Computed values

[DFT (r2SCAN)] AlCo2La (Pmma): density = 6.33 g/cm³, cohesive energy = 4.45 eV/atom, states at Fermi level = 0.75 per eV per atom
[DFT (r2SCAN)] Hf4N7Y4 (P-3m1): density = 9.34 g/cm³, energy above competing phases = 12 meV/atom, cohesive energy = 6.87 eV/atom, states at Fermi level = 0.24 per eV per atom
[DFT (r2SCAN)] Al4F24InK2Na3Rb6 (R3m): density = 3.80 g/cm³, energy above competing phases = 22 meV/atom, cohesive energy = 4.56 eV/atom
[HSEsol] PbAu8In7Se16 (P1): density = 7.06 g/cm³, energy above competing phases = 29 meV/atom
[r2SCAN+rVV10] GeSeS (I212121): density = 4.03 g/cm³, energy above competing phases = 4 meV/atom, cohesive energy = 3.63 eV/atom [measured: GeSeS (α): density 4 g/cm³]
[DFT (r2SCAN)] Cu3PSSe3 (Pmn21): density = 5.22 g/cm³, energy above competing phases = -1 meV/atom
[DFT (r2SCAN)] AlCNSi (Pmn21): density = 3.24 g/cm³, cohesive energy = 6.10 eV/atom
[DFT (r2SCAN)] As4B2Fe9 (I-42m): density = 7.69 g/cm³, cohesive energy = 4.43 eV/atom, states at Fermi level = 0.565 per eV per atom
[DFT (r2SCAN)] Hf2N3Sc (P-3m1): density = 10.68 g/cm³, energy above competing phases = 11 meV/atom, cohesive energy = 7.22 eV/atom, states at Fermi level = 0.24 per eV per atom
[r2SCAN+U+rVV10] LiMoF7 (P213): density = 3.48 g/cm³, energy above competing phases = 34 meV/atom
[r2SCAN+rVV10] HfMgSe3 (Fddd): density = 6.15 g/cm³, energy above competing phases = 42 meV/atom, cohesive energy = 4.80 eV/atom
[r2SCAN+rVV10] Br12Sc2Sn3 (P21/m): density = 4.29 g/cm³, energy above competing phases = 35 meV/atom, cohesive energy = 3.48 eV/atom
[DFT (r2SCAN)] Cd2STe (I-42d): density = 5.34 g/cm³, energy above competing phases = 22 meV/atom, cohesive energy = 2.51 eV/atom
[r2SCAN+rVV10] La4AsP3 (Pm-3m): density = 5.34 g/cm³, energy above competing phases = 5 meV/atom, cohesive energy = 5.64 eV/atom
[DFT (r2SCAN)] CHgTi2 (P-3m1): density = 8.53 g/cm³, energy above competing phases = 62 meV/atom, cohesive energy = 4.98 eV/atom, states at Fermi level = 0.43 per eV per atom
[DFT (r2SCAN)] B6Re5 (P63/mmc): density = 14.84 g/cm³, energy above competing phases = 13 meV/atom, cohesive energy = 7.19 eV/atom, states at Fermi level = 0.25 per eV per atom
[r2SCANh] Ga27In3O48Sn2 (P1): density = 6.10 g/cm³
[r2SCAN+rVV10] indium nitride (InN) (P42/mnm): density = 6.62 g/cm³, energy above competing phases = 53 meV/atom, cohesive energy = 3.82 eV/atom [measured: InN (P63mc): density 6.81 g/cm³ (298 K), cohesive energy 3.86 eV per atom (heats of formation)]
[DFT (r2SCAN)] Mo2TaW2 (I4/mmm): density = 15.25 g/cm³, energy above competing phases = -5 meV/atom, cohesive energy = 7.14 eV/atom, states at Fermi level = 0.30 per eV per atom
[r2SCAN+U] Mg2TiO4 (P4122): density = 3.54 g/cm³, energy above competing phases = 4 meV/atom [measured: density 3.52 g/cm³ (tetragonal)]
[DFT (r2SCAN)] Ge2Ir3O10 (Cmmm): density = 9.60 g/cm³, energy above competing phases = 49 meV/atom, cohesive energy = 5.08 eV/atom, states at Fermi level = 0.28 per eV per atom
[DFT (r2SCAN)] Cu2SiS3 (P31): density = 4.00 g/cm³, energy above competing phases = 11 meV/atom, cohesive energy = 4.09 eV/atom [measured: Cu2SiS3 (wurtzite, P63mc): density 3.81 g/cm³ (300 K, high-temperature allotrope)]
[r2SCAN+U+rVV10] Cu13O7 (C2/c): density = 6.19 g/cm³, energy above competing phases = 31 meV/atom, states at Fermi level = 0.11 per eV per atom
[DFT (r2SCAN)] YNbO4 (I41/amd): density = 4.67 g/cm³, cohesive energy = 6.99 eV/atom [measured: YNbO4 (C2/c): density 5.52 g/cm³]
[DFT (r2SCAN)] Mg12Sc3Si (P21/m): density = 2.11 g/cm³, energy above competing phases = 56 meV/atom, cohesive energy = 2.42 eV/atom, states at Fermi level = 0.51 per eV per atom
[r2SCAN+U] Cu2MoO4 (R-3): density = 4.77 g/cm³, energy above competing phases = 85 meV/atom
[DFT (r2SCAN)] AlCuLaLi (F-43m): density = 5.04 g/cm³, energy above competing phases = 27 meV/atom, cohesive energy = 3.51 eV/atom, states at Fermi level = 0.10 per eV per atom
[r2SCAN+rVV10] BiO6ScSn (P42nm): density = 6.89 g/cm³, energy above competing phases = 27 meV/atom, cohesive energy = 5.12 eV/atom
[r2SCAN+rVV10] RbHf2Ta5Bi (P4/nmm), no spin: density = 12.01 g/cm³, cohesive energy = 6.58 eV/atom, states at Fermi level = 1.046 per eV per atom
[DFT (r2SCAN)] B4N4Rb (P-6m2): density = 1.71 g/cm³, energy above competing phases = 29 meV/atom, cohesive energy = 6.16 eV/atom, states at Fermi level = 0.09 per eV per atom
[OFR2] NiBi2 (P63/mmc): density = 11.01 g/cm³, states at Fermi level = 0.61 per eV per atom
[r2SCAN+rVV10] AlAsBeGaSbTe2Zn (R3m): density = 5.09 g/cm³, energy above competing phases = 50 meV/atom, cohesive energy = 3.30 eV/atom